| Compound | Symmetry | System | Functional | Remark | Result | lab value |
|---|---|---|---|---|---|---|
| ordered Hf0.25Ti0.75As0.5P0.5 | #156 | C_P defect (next to 6 Ti), on 1 of 8 sublattice sites | DFT (LDA) | - | density of states within about 0.4 eV of the Fermi level 0.414 states/eV per atom | - |
| BaSi7P10 | P1 | Ge substituting for P (site 3 of 10), 1 in 20 | DFT-r2SCAN | - | substitution energy 1.51 eV | - |
| NbCr | Pm-3m | (110) surface, 10.8 Å film | WC | doubtful: it includes the strain energy of another functional's geometry | surface energy 2.81 J/m² | - |
| Sr4NiO6 | R-3c | neutral Sr vacancy (6-fold site), 44-atom cell, from the pure elements | DFT-HSE06 | doubtful: it includes the strain energy of another functional's geometry | formation energy 8.38 eV | - |
| Ta2Rh3 | Fdd2 | (010) surface, 13.1 Å film | OFR2 | - | work function 4.44 eV | - |
| SSeZr | #10 | neutral V_Zr defect (next to 2 S and 4 Se), simulation box of 24 atoms | HSE06+D3(BJ) | - | computed widest gap near the Fermi level 1.164 eV; computed gap between filled and empty levels 1.164 eV | SSeZr (P-3m1): band gap = 1.46 eV (single crystal, n-type, approximate) |
| Cu3Au-type Cu3Pd (311) surface | - | 4.4 Å thick film | r2SCAN+SOC | doubtful: it includes the strain energy of another functional's geometry | surface energy 1.82 J/m² | - |
| Hf2S4Te2V | #12 | nanosheet, 1-layer | BEEF-vdW | doubtful | density of states within about 0.2 eV of the Fermi level 0.520 states/eV per atom | - |
| La3Ir7Pt2 | C2/m | Hf substituting for La (16-fold site), 1 in 9 | optB88-vdW | doubtful: it includes the strain energy of another functional's geometry | substitution energy -0.07 eV | - |
| MoTa5W6 (001) surface | #71 | 6.8 Å thick film | DFT-r2SCAN | - | surface energy 3.27 J/m² | - |
| GaSSe | #1 | neutral V_Se defect (2-fold site), simulation box of 36 atoms | DFT-r2SCAN | - | mean outward shift of the defect site's first shell of neighbours -0.485 Å; largest shift of a host atom 0.868 Å | - |
| HfCuZn | P31m | In substituting for Zn, 1 in 9 | DFT (LDA) | doubtful: it includes the strain energy of another functional's geometry | substitution energy 0.09 eV | - |
| Ta5Mo2 | - | (0001) film, about 13 Å thick ({111} on the underlying cubic axes), with Nb for the outermost Ta | DFT-HSE06 | - | work function 3.48 eV | - |
| CTeY3 | #63 | Hf_Y defect (14-fold site), on 1 of 18 sublattice sites | rev-vdW-DF2 | - | density of states within about 0.4 eV of the Fermi level 0.728 states/eV per atom | - |
| CoPt5 | #65 | - | DFT-r2SCAN | - | lattice constant a 3.877 Å; lattice constant b 11.71 Å; lattice constant c 3.905 Å; density 19.38 g/cm³; mean distance to the nearest neighbour 2.712 Å; shortest distance between two atoms 2.696 Å | - |
| K4O4Th | #12 | - | DFT-PBEsol | without LO-TO splitting | highest zone-center phonon 496 cm⁻¹ | - |